Computed values

With r²SCAN, we obtain for PdSi (space group Pm-3m) (at 3 GPa) a volumetric mass density of 8.085 g/cm³, a mean distance to the closest neighbouring atom of 2.618 angstrom and a shortest Pd nearest-neighbor distance of 2.618 angstrom. When PdSi (MnP type, Pnma) at ambient pressure is measured, the density is 7.693 g/cm³ (X-ray density).
With PBEsol, we obtain for RbLiCdSe2 (space group I-4m2) a computed direct gap E$_g$,dir of 1.458 eV.
With PET-OMat-S (machine-learned potential), we obtain for orthorhombic Cd1 Mn1 Pd1 Ti1 (space group Pmmm) (+0.75% isotropic strain within the (010) plane) (remark: doubtful: it relaxed to a cell whose proportions differ from the given one's by over 8%) a strain energy per atom of 0.927 meV per atom and a mean in-plane stress (negative in compression) of 1.201 GPa.
Calculations on trigonal ordered Mg$_{0.5}$Hg$_{0.25}$Zn$_{0.25}$Te (space group P3m1) with PBEsol yield a harmonic mean of the directional hole effective masses of 0.179 m_0 and a median of the optical transition energies of 4.036 eV.
With r²SCAN, we obtain for orthorhombic Al1 B2 Ru2 (space group Cmmm) (constrained to the Fe$_2$AlB$_2$ lattice) a density of states within about 0.2 eV of the Fermi energy of 0.486 states/eV per atom.
With MACE-MPA-0 (machine-learned potential), we obtain for Fe6ZnGe (space group P4/mmm) a lowest optical phonon frequency at Γ (imaginary shown as negative) of 133.2 1/cm.
Calculations on monoclinic ordered ZnSiP$_{1.5}$As$_{0.5}$ (space group C2) with PBEsol (remark: doubtful) yield an electron effective mass of 0.34 m_0.
With r2SCAN+D3(BJ), we obtain for monoclinic S1 Sb2 Se2 (space group C2/m) (at p = 0.5 GPa) a lattice constant a of 14.02 angstrom, a unit cell dimension b of 3.942 angstrom, a c of 9.730 angstrom, a volumetric mass density of 5.418 g/cm³, a mean distance to the closest neighbouring atom of 2.618 angstrom and a first-shell ⟨d⟩ at the Sb site of 2.762 angstrom.
Calculations on cubic Cr1 Ir1 Ti1 Zn1 (space group F$\bar{4}$3m) (AFM ↑↑↓↓) with r²SCAN yield a net magnetization of 0.00 μB per atom.
Calculations on W2Zr3N5 (space group P-6m2) with PET-OMat-S (machine-learned potential) yield a heat of formation of -1.04 eV per atom.
Calculations on FeMn2S4 (space group C2/m) with HSE06 (remark: doubtful: the cell isn't fully relaxed) yield a heat of formation of -0.67 eV per atom.
With HISS, we obtain for rhombohedral As1 Cl1 Sr2 (space group R$\bar{3}$m) a computed direct gap E$_g$,dir of 2.298 eV, a harmonic mean of the directional hole effective masses of 0.700 m_0, a Hill shear modulus of 18.30 GPa, a Young's modulus (Voigt–Reuss–Hill average) of 45.73 GPa, an elastic stiffness constant C$_{11}$ of 65.96 GPa and an elastic stiffness constant C$_{12}$ of 20.64 GPa.
With LDA, we obtain for tetragonal Cs2 I5 In1 (space group P4/mmm) an elastic stiffness constant C$_{33}$ of 38.83 GPa, an elastic stiffness constant C$_{44}$ of 2.36 GPa, a Voigt-Reuss-Hill Poisson ratio ν$_{VRH}$ of 0.364, a longitudinal sound velocity v$_l$ (polycrystalline) of 2.042 km s⁻¹, a S-wave velocity of the polycrystalline material of 0.945 km s⁻¹ and a Debye temperature from elastic constants of 88.19 K.
Calculations on CI3F3Si (space group C2/m) (at 3 GPa) with r2SCAN+D3(BJ)+SOC yield a harmonic mean of the directional hole effective masses of 1.301 m_0.
With PET-OMat-S+D3(BJ) (machine-learned potential), we obtain for rhombohedral Al2 Ga2 N7 Sc3 (space group R3m) (-1.2% axial strain in the [11$\bar{2}$0] direction) a strain energy per atom of 1.692 meV per atom and a tension-positive uniaxial stress of -4.618 GPa.
With r²SCAN, we obtain for hexagonal Fe4 Ga1 N2 Zn1 (space group P$\bar{6}$m2) a net magnetization of 0.94 μB per atom.
With MACE-MPA-0 (machine-learned potential), we obtain for trigonal Ge2 La1 Pd2 Zr1 (space group P$\bar{3}$m1) a heat of formation of -0.89 eV per atom.
With r²SCAN, we obtain for tetragonal ordered CdSe$_{0.5}$Te$_{0.5}$ (space group P4/nmm) (-1.5% axial strain in the [100] direction) a V/N of 25.6 A^3/atom.
With r²SCAN, we obtain for tetragonal Co1 Ga1 Ru1 Zr1 (space group P4/nmm) (remark: doubtful) a maximum local spin moment of 0.715 Bohr magnetons.
With r2SCAN+D3(BJ), we obtain for orthorhombic Nb2 O8 V1 W1 (space group Cmmm) (remark: not the ground state) a computed energy band gap of 0.00 eV.
With PET-OMat-S (machine-learned potential), we obtain for TiNi4Cu5 (space group P4/mmm) (remark: without LO-TO splitting) a maximum zone-center phonon frequency (no LO-TO splitting) of 262 1/cm.
Calculations on rhombohedral Co5 Cu2 Pd1 (space group R3m) with PBEsol yield a heat of formation of 0.07 eV per atom.
With PBEsol, we obtain for Rh8Cu (space group I4/mmm) a density of states within about 0.2 eV of the Fermi energy of 1.652 states/eV per atom, a Hill shear modulus of 136.3 GPa, a Young's modulus (Voigt–Reuss–Hill average) of 351.0 GPa, an elastic stiffness constant C$_{11}$ of 476.5 GPa, an elastic stiffness constant C$_{12}$ of 145.2 GPa and an elastic stiffness constant C$_{13}$ of 205.4 GPa.
With HSE12s, we obtain for tetragonal Cu2 Ga4 V1 Zr1 (space group P4mm) a density of states within about 0.2 eV of the Fermi energy of 0.385 states/eV per atom.